Computed values

r²SCAN run on Mn13Fe3 (space group Amm2), (100) face finished: surface energy γ = 1.73 J/m²
r²SCAN run on Ti5Te4 (space group I4/m), (110) surface finished: surface energy γ = 0.31 J/m²